According to DFT-r2SCAN, Tl4O4C (space group P-1, No. 2) has a density of 8.00 g/cm3, an energy above the lowest-energy combination of other phases of 14 meV atom⁻¹ and an atomisation energy per atom of 4.06 eV/atom. According to r2SCAN+rVV10, HfZnS3 (space group P21/m, No. 11) (non-spin-polarized) has a density of 5.24 g/cm3 and an atomisation energy per atom of 4.92 eV/atom. At the DFT-r2SCAN level, ZnTc2Si3 (space group C2, No. 5) shows a density of 7.38 g/cm3, an energy above the lowest-energy combination of other phases of 47 meV atom⁻¹ and an atomisation energy per atom of 5.10 eV/atom. According to r2SCAN+U+rVV10, AlTiSe3 (space group P212121) has a density of 4.59 g/cm3 and an energy above the lowest-energy combination of other phases of 7 meV atom⁻¹. At the r2SCAN+U+rVV10 level, MoVF8 (space group P21, No. 4) shows a density of 3.59 g/cm3 and an energy above the lowest-energy combination of other phases of 6 meV atom⁻¹. At the DFT-r2SCAN level, Mo2Fe3Si (space group P63/mmc) shows a density of 8.44 g/cm3, an energy above the lowest-energy combination of other phases of 23 meV atom⁻¹, an atomisation energy per atom of 5.17 eV/atom and a density of states at the Fermi energy of 0.50 per eV per atom. At the DFT-r2SCAN level, Cr8Zn2CuGdS16 (space group R3m, No. 160) shows a density of 4.11 g/cm3, an energy above the lowest-energy combination of other phases of 36 meV atom⁻¹ and an atomisation energy per atom of 4.17 eV/atom. According to DFT-r2SCAN, chalcopyrite FeCuS2 has a density of 4.23 g/cm3 and an atomisation energy per atom of 4.16 eV/atom. In the lab, it shows a density of 4.088 g/cm³ (chalcopyrite).